Relaxed structures from a DFT study of Ni(cyclo[CCHCHCHCH])(NO) adsorbed on Ni-terminated δ-Ni2Si(100) (axes b < a < c) precovered with 15.3 Si per nm²

They can include metastable forms and reference structures, such as a clean host or a free molecule. Learned potentials proposed many of the starting structures, and made any amorphous part.

A slab (C5H4NNi49OSi40), relaxed in rev-vdW-DF2 with the first 32 atoms held:
100
Lattice="10.2355 0 0 -0.551 10.2207 0 0 0 27.5" pbc="T T F"
Ni 0.311 1.679 6
Ni 7.85 4.234 6
Ni 5.154 6.789 6
Ni 2.457 9.344 6
Ni 4.737 0.949 6.646
Ni 2.041 3.504 6.646
Ni 9.58 6.059 6.646
Ni 6.883 8.614 6.646
Si 9.008 0.055 6.872
Si 6.311 2.61 6.872
Si 3.615 5.165 6.872
Si 0.918 7.72 6.872
Si 2.542 1.332 7.232
Si -0.155 3.887 7.232
Si 7.384 6.443 7.232
Si 4.687 8.998 7.232
Ni 8.507 2.226 7.459
Ni 5.81 4.782 7.459
Ni 3.114 7.337 7.459
Ni 0.417 9.892 7.459
Ni 6.777 0.401 8.104
Ni 4.081 2.956 8.104
Ni 1.384 5.511 8.104
Ni 8.923 8.067 8.104
Ni 0.762 2.154 8.508
Ni 8.3 4.709 8.508
Ni 5.604 7.264 8.508
Ni 2.907 9.819 8.508
Ni 9.268 0.329 9.154
Ni 6.571 2.884 9.154
Ni 3.874 5.439 9.154
Ni 1.178 7.994 9.154
Si 5.004 1.229 9.279
Si 2.306 3.786 9.29
Si 9.837 6.344 9.293
Si 7.154 8.896 9.326
Si 8.768 2.491 9.731
Si 6.073 5.059 9.68
Si 3.372 7.609 9.723
Si 0.682 10.17 9.681
Ni 2.807 1.618 9.899
Ni 0.103 4.162 9.89
Ni 7.639 6.724 9.917
Ni 4.951 9.273 9.901
Ni 7.245 0.903 10.635
Ni 1.845 6.013 10.637
Ni 4.59 3.469 10.672
Ni 9.43 8.594 10.692
Ni 7.717 4.15 11.096
Ni 5.099 6.672 11.1
Ni 2.302 9.229 11.136
Ni 0.227 1.497 11.16
Ni 4.695 0.928 11.529
Ni 1.96 3.464 11.544
Ni 9.503 6.007 11.526
Ni 6.843 8.536 11.597
Si 3.549 5.06 11.975
Si 8.366 10.174 12.036
Si 2.439 1.228 12.099
Si 6.217 2.54 12.07
Si 9.98 3.823 12.111
Si 7.291 6.311 12.139
Si 0.814 7.616 12.081
Si 4.627 8.949 12.118
Ni 8.451 2.218 12.572
Ni 3.143 7.271 12.573
Ni 5.768 4.733 12.809
Ni 0.383 9.845 12.878
Ni 6.706 0.293 13.073
Ni 3.856 2.786 13.091
Ni 1.181 5.461 13.082
Ni 8.803 7.843 13.144
Si 2.472 9.268 13.717
Si 0.121 1.529 13.899
Si 4.614 0.779 14.029
Si 1.769 3.324 13.99
Si 4.924 6.632 14.006
Si 7.683 4.014 14.125
Si 6.579 8.389 14.138
Si 9.358 5.783 14.245
Si 2.551 6.598 14.74
Si 8.198 1.782 14.877
Si -0.336 9.058 14.87
N 2.201 8.274 15.181
Si 4.098 3.155 15.298
Si 5.756 4.818 15.325
Si 6.618 0.145 15.444
Si 1.061 4.982 15.56
Si 8.257 7.553 15.613
O 0.94 8.517 15.867
H 1.885 1.002 16.268
Ni 4.752 0.958 16.261
C 2.743 1.202 16.907
C 3.526 2.432 16.901
C 3.306 0.303 17.834
C 4.56 2.254 17.908
H 2.4 9.516 18.034
H 5.335 2.978 18.153
C 4.436 0.945 18.441
H 5.084 0.505 19.195

A slab (C5H4NNi49OSi40), relaxed in rev-vdW-DF2 with the first 32 atoms held:
100
Lattice="10.2355 0 0 -0.551 10.2207 0 0 0 27.5" pbc="T T F"
Ni 0.311 1.679 6
Ni 7.85 4.234 6
Ni 5.154 6.789 6
Ni 2.457 9.344 6
Ni 4.737 0.949 6.646
Ni 2.041 3.504 6.646
Ni 9.58 6.059 6.646
Ni 6.883 8.614 6.646
Si 9.008 0.055 6.872
Si 6.311 2.61 6.872
Si 3.615 5.165 6.872
Si 0.918 7.72 6.872
Si 2.542 1.332 7.232
Si -0.155 3.887 7.232
Si 7.384 6.443 7.232
Si 4.687 8.998 7.232
Ni 8.507 2.226 7.459
Ni 5.81 4.782 7.459
Ni 3.114 7.337 7.459
Ni 0.417 9.892 7.459
Ni 6.777 0.401 8.104
Ni 4.081 2.956 8.104
Ni 1.384 5.511 8.104
Ni 8.923 8.067 8.104
Ni 0.762 2.154 8.508
Ni 8.3 4.709 8.508
Ni 5.604 7.264 8.508
Ni 2.907 9.819 8.508
Ni 9.268 0.329 9.154
Ni 6.571 2.884 9.154
Ni 3.874 5.439 9.154
Ni 1.178 7.994 9.154
Si 5.001 1.226 9.302
Si 2.3 3.793 9.318
Si 9.848 6.341 9.311
Si 7.15 8.898 9.315
Si 8.794 2.493 9.678
Si 6.071 5.043 9.745
Si 3.37 7.627 9.695
Si 0.671 10.17 9.704
Ni 2.787 1.606 9.894
Ni 0.11 4.172 9.932
Ni 7.649 6.728 9.892
Ni 4.956 9.281 9.914
Ni 4.515 3.417 10.594
Ni 7.299 0.911 10.658
Ni 1.874 6.059 10.7
Ni 9.427 8.602 10.685
Ni 7.864 4.104 11.045
Ni 0.203 1.572 11.147
Ni 5.061 6.74 11.058
Ni 2.321 9.228 11.134
Ni 4.66 0.909 11.566
Ni 1.966 3.53 11.586
Ni 9.52 6.038 11.558
Ni 6.865 8.55 11.593
Si 6.244 2.491 11.97
Si 3.596 5.123 12.01
Si 2.446 1.35 12.119
Si 7.319 6.366 12.118
Si 0.832 7.656 12.106
Si 4.611 8.893 12.122
Si 8.38 10.214 12.062
Si 9.975 3.815 12.167
Ni 5.853 4.671 12.375
Ni 3.125 7.28 12.744
Ni 8.431 2.214 12.78
Ni 0.405 9.944 12.796
Ni 6.629 0.242 13.064
Ni 3.926 2.98 13.08
Ni 8.902 7.931 13.146
Ni 1.159 5.432 13.153
Si 2.481 9.397 13.687
Si 6.634 8.372 14.006
Si 4.582 0.952 14.072
Si 0.073 1.553 14.104
Si 7.514 4.098 14.067
Si 1.777 3.319 14.186
Si 9.246 5.828 14.211
Si 4.714 6.94 14.492
Si 5.195 4.563 14.61
Si 2.271 6.705 14.881
Si -0.375 9.398 14.879
Si 8.186 2.011 15.196
N 2.073 8.472 15.217
Si 6.573 0.212 15.344
Si 3.805 2.823 15.479
Si 8.337 7.747 15.533
Si 0.818 5.024 15.636
O 0.921 8.984 15.942
Ni 3.68 8.12 16.206
C 5.175 9.538 16.779
H 6.313 7.593 17.062
H 3.935 0.611 17.162
C 5.429 8.189 17.273
C 3.928 9.912 17.374
C 4.395 7.814 18.194
C 3.464 8.873 18.245
H 4.343 6.872 18.734
H 2.534 8.896 18.809

A slab (C5H4NNi49OSi40), relaxed in rev-vdW-DF2 with the first 32 atoms held:
100
Lattice="10.2355 0 0 -0.551 10.2207 0 0 0 27.5" pbc="T T F"
Ni 0.311 1.679 6
Ni 7.85 4.234 6
Ni 5.154 6.789 6
Ni 2.457 9.344 6
Ni 4.737 0.949 6.646
Ni 2.041 3.504 6.646
Ni 9.58 6.059 6.646
Ni 6.883 8.614 6.646
Si 9.008 0.055 6.872
Si 6.311 2.61 6.872
Si 3.615 5.165 6.872
Si 0.918 7.72 6.872
Si 2.542 1.332 7.232
Si -0.155 3.887 7.232
Si 7.384 6.443 7.232
Si 4.687 8.998 7.232
Ni 8.507 2.226 7.459
Ni 5.81 4.782 7.459
Ni 3.114 7.337 7.459
Ni 0.417 9.892 7.459
Ni 6.777 0.401 8.104
Ni 4.081 2.956 8.104
Ni 1.384 5.511 8.104
Ni 8.923 8.067 8.104
Ni 0.762 2.154 8.508
Ni 8.3 4.709 8.508
Ni 5.604 7.264 8.508
Ni 2.907 9.819 8.508
Ni 9.268 0.329 9.154
Ni 6.571 2.884 9.154
Ni 3.874 5.439 9.154
Ni 1.178 7.994 9.154
Si 4.998 1.228 9.257
Si 2.306 3.791 9.325
Si 9.852 6.338 9.314
Si 7.157 8.898 9.312
Si 8.781 2.486 9.701
Si 6.057 5.065 9.73
Si 3.367 7.624 9.69
Si 0.679 10.162 9.701
Ni 2.789 1.606 9.904
Ni 0.109 4.157 9.917
Ni 7.654 6.725 9.892
Ni 4.956 9.275 9.893
Ni 4.519 3.471 10.627
Ni 7.296 0.886 10.662
Ni 1.878 6.037 10.668
Ni 9.417 8.603 10.689
Ni 7.783 4.123 11.049
Ni 4.965 6.696 11.15
Ni 0.2 1.517 11.168
Ni 2.31 9.188 11.17
Ni 4.688 0.91 11.491
Ni 1.972 3.446 11.588
Ni 9.509 5.972 11.556
Ni 6.818 8.533 11.566
Si 6.233 2.518 11.962
Si 2.471 1.223 12.131
Si 9.966 3.769 12.135
Si 3.489 5.092 12.091
Si 7.287 6.322 12.092
Si 0.816 7.606 12.065
Si 4.557 8.904 12.1
Si 8.359 10.154 12.111
Ni 5.783 4.705 12.529
Ni 8.4 2.209 12.704
Ni 3.08 7.328 12.917
Ni 0.37 9.842 12.852
Ni 6.614 0.22 13.056
Ni 3.97 2.868 13.092
Ni 1.197 5.388 13.112
Ni 8.787 7.845 13.096
Si 0.188 1.559 13.817
Si 4.997 6.546 13.881
Si 4.68 0.866 14.012
Si 6.688 8.287 14.019
Si 2.396 9.485 14.001
Si 1.798 3.312 14.12
Si 7.593 3.905 14.171
Si 9.22 5.71 14.17
Si 1.698 7.043 14.717
Si 5.338 4.371 14.839
Si 0.01 8.788 14.95
Si 8.549 1.936 15.194
Si 7.076 0.112 15.267
Si 3.711 2.751 15.447
Si 0.865 5.021 15.595
Si 8.378 7.554 15.588
N 1.967 10.194 15.566
O 0.747 9.801 16.165
Ni 4.016 0.703 16.417
H 4.469 8.239 16.741
C 5.997 0.037 16.786
C 4.534 9.235 17.177
H 6.168 2.165 17.529
C 5.657 1.205 17.582
C 3.671 9.752 18.208
C 4.604 0.865 18.488
H 2.853 9.207 18.674
H 4.153 1.525 19.223

A slab (Ni48Si40), relaxed in rev-vdW-DF2 with the first 32 atoms held:
88
Lattice="10.2355 0 0 -0.551 10.2207 0 0 0 27.5" pbc="T T F"
Ni 0.311 1.679 6
Ni 7.85 4.234 6
Ni 5.154 6.789 6
Ni 2.457 9.344 6
Ni 4.737 0.949 6.646
Ni 2.041 3.504 6.646
Ni 9.58 6.059 6.646
Ni 6.883 8.614 6.646
Si 9.008 0.055 6.872
Si 6.311 2.61 6.872
Si 3.615 5.165 6.872
Si 0.918 7.72 6.872
Si 2.542 1.332 7.232
Si -0.155 3.887 7.232
Si 7.384 6.443 7.232
Si 4.687 8.998 7.232
Ni 8.507 2.226 7.459
Ni 5.81 4.782 7.459
Ni 3.114 7.337 7.459
Ni 0.417 9.892 7.459
Ni 6.777 0.401 8.104
Ni 4.081 2.956 8.104
Ni 1.384 5.511 8.104
Ni 8.923 8.067 8.104
Ni 0.762 2.154 8.508
Ni 8.3 4.709 8.508
Ni 5.604 7.264 8.508
Ni 2.907 9.819 8.508
Ni 9.268 0.329 9.154
Ni 6.571 2.884 9.154
Ni 3.874 5.439 9.154
Ni 1.178 7.994 9.154
Si 4.999 1.225 9.301
Si 2.302 3.78 9.3
Si 9.842 6.335 9.301
Si 7.145 8.89 9.301
Si 8.768 2.502 9.715
Si 6.072 5.058 9.715
Si 3.375 7.612 9.716
Si 0.678 10.168 9.715
Ni 2.805 1.61 9.905
Ni 0.109 4.165 9.906
Ni 7.647 6.72 9.905
Ni 4.951 9.275 9.905
Ni 7.251 0.901 10.636
Ni 4.554 3.455 10.636
Ni 1.857 6.011 10.636
Ni 9.398 8.566 10.636
Ni 0.262 1.627 11.076
Ni 7.802 4.183 11.074
Ni 5.106 6.738 11.074
Ni 2.409 9.294 11.074
Ni 4.721 0.93 11.577
Ni 2.023 3.485 11.574
Ni 9.563 6.04 11.577
Ni 6.866 8.595 11.574
Si 8.958 0.001 11.991
Si 6.263 2.558 11.989
Si 3.565 5.113 11.989
Si 0.87 7.668 11.988
Si 2.509 1.298 12.139
Si -0.188 3.852 12.14
Si 7.352 6.407 12.14
Si 4.656 8.963 12.14
Ni 5.811 4.781 12.55
Ni 3.114 7.338 12.55
Ni 8.507 2.226 12.55
Ni 0.418 9.89 12.551
Ni 6.694 0.307 13.131
Ni 3.994 2.866 13.13
Ni 1.301 5.418 13.13
Ni 8.834 7.975 13.131
Si 0.107 1.463 14.025
Si 7.647 4.017 14.026
Si 4.949 6.572 14.027
Si 2.253 9.126 14.027
Si 4.516 0.714 14.135
Si 1.82 3.269 14.141
Si 9.358 5.822 14.134
Si 6.662 8.378 14.141
Si 8.011 1.701 14.77
Si 5.315 4.256 14.77
Si 2.618 6.812 14.77
Si -0.079 9.368 14.77
Si 6.439 0.044 15.525
Si 3.744 2.598 15.525
Si 1.046 5.156 15.526
Si 8.589 7.708 15.527
